{"compound": "V(110) surface", "space_group": "Im-3m", "system": "6.4 Å slab", "method": "PET-MAD-S 1.6 (machine-learned potential)", "surface energy σ [J/m^2]": 2.68, "measured": "V (bcc, Im-3m): mean surface energy = 2.5 J/m²"}
{"compound": "rock-salt CaO", "space_group": "Fm-3m", "system": "(110) surface, 13.7 Å film", "method": "PET-MAD-S 1.6 (machine-learned potential)", "surface energy σ [J/m^2]": 1.70, "measured": "CaO (Fm-3m): mean surface energy = 1.31 J/m² (296 K, total surface energy, heat of solution)"}
{"compound": "SnPb2S2Se(11-20) surface", "space_group": "P3m1", "system": "6.4 Å slab", "method": "MACE-MPA-0 (machine-learned potential)", "surface energy σ [J/m^2]": 0.35}
{"compound": "t-ZrO2(100) surface", "system": "7.2 Å slab", "method": "GGA-PBE", "remark": "doubtful: it includes the strain energy of another functional's geometry", "surface energy σ [J/m^2]": 0.88, "measured": "ZrO2 (tetragonal, P42/nmc): mean surface energy = 0.9 J/m² (powder, nanostructure, surface enthalpy, nanocrystalline, area from XRD crystallite size, oxide melt solution calorimetry)"}
{"compound": "body-centered tetragonal ZnO(100) surface", "system": "5.6 Å slab", "method": "WC", "remark": "doubtful: it includes the strain energy of another functional's geometry", "surface energy σ [J/m^2]": 0.84}
{"compound": "wurtzite InSb(10-10) surface", "space_group": "P6_3mc", "system": "11.9 Å slab", "method": "GGA-PBEsol", "surface energy σ [J/m^2]": 0.37}
{"compound": "GaP(0001) surface", "space_group": "R-3m", "system": "19.3 Å slab", "method": "PET-OMAD-S (machine-learned potential)", "surface energy σ [J/m^2]": 1.20, "measured": "GaP (F-43m): surface energy = 0.94 J/m² ((110) face, fracture energy, fracture experiments)"}
{"compound": "ZnMg3O4(11-20) surface", "space_group": "P3m1", "system": "8.0 Å slab", "method": "revPBE", "remark": "doubtful: it includes the strain energy of another functional's geometry", "surface energy σ [J/m^2]": 1.29}